Simulation summary

With r2SCAN, we obtain for orthorhombic ZrCoZn [Imma] a formation energy from the elements of -0.24 eV per atom.
With r2SCAN, we obtain for tetragonal ScNiBiO [P4/nmm] a formation energy from the elements of -1.58 eV per atom.
With r2SCAN, we obtain for triclinic Ag8Zn4Sc3NbF28 [P1] a formation energy from the elements of -2.59 eV per atom.
Calculations on monoclinic ZrTaC [C2/m] with r2SCAN yield a formation energy from the elements of -0.65 eV per atom.
Calculations on Ca4Sb3 [I-43d] with r²SCAN+rVV10 yield a formation energy from the elements of -1.18 eV per atom.
Calculations on tetragonal HfZr4TiSi4 [P4/m] with r2SCAN yield a formation energy from the elements of -0.90 eV per atom.
Calculations on rhombohedral ZrNbCF [R3m] with r2SCAN yield a formation energy from the elements of -1.44 eV per atom.
Calculations on monoclinic Sr7Ag8Mg(AsO4)8 [Cm] with HSE06 yield a formation energy from the elements of -1.68 eV per atom.
Calculations on orthorhombic Zr3As2 [Pnma] with r2SCAN yield a formation energy from the elements of -1.20 eV per atom.
With HSEsol, we obtain for monoclinic MgTeO4 [P2_1/c] a formation energy from the elements of -1.72 eV per atom.
With r²SCAN+rVV10, we obtain for RhAl31Sb8As24 [R3m] a formation energy from the elements of -0.45 eV per atom.
Calculations on Nb2Mo2AlC3 [P63mc] with r2SCAN yield a formation energy from the elements of -0.40 eV per atom.